Calculated properties

| compound | space group | system | functional | remark | result |
|---|---|---|---|---|---|
| Zn₄SeS₃ | P-43m | Pd dopant on a Zn site, alloy with an ordered atomic arrangement | r2SCAN | this charge state isn't settled | d_min(Pd–S), q = +1 2.39 Å; distance of the Pd atom from the lattice site, charge +1 0.05 Å |
| stibnite antimony(III) sulfide | Pnma | Pd dopant on a Sb site, substitutional on Wyckoff letter c (multiplicity 4), sulfur coordination number 5, mean neighbour distance 2.70 Å | HSE06 | - | d_min(Pd–S), q = +1 2.26 Å; distance of the Pd atom from the lattice site, charge +1 0.36 Å; d_min(Pd–S), q = 0 2.38 Å; distance of the Pd atom from the lattice site, charge 0 0.35 Å; d_min(Pd–S), q = -1 2.38 Å; distance of the Pd atom from the lattice site, charge -1 0.19 Å |